Compound & Symmetry & Functional & Volume [Å³ per atom] \\
\hline
Ga3Re2WSi3 & #59 & r2SCAN meta-GGA & 13.8 \\
Lu6Zr26C31 & Pm-3m & r2SCAN meta-GGA & 13.5 \\
ZnMgCuTe3 & #12 & r²SCAN+rVV10 & 28.1 \\
K15Ga7Al8O28NH2F3 & #1 & HSE06 hybrid DFT & 15.0 \\
PtIr3Mo3 & #176 & r²SCAN+rVV10 & 14.7 \\
LiSi2P3 & #36 & r2SCAN meta-GGA & 19.1 \\
Sn5O6 & P2/c & r²SCAN+rVV10 & 16.5 \\
CoFeWTaGeSi & #1 & r2SCAN meta-GGA & 14.6 \\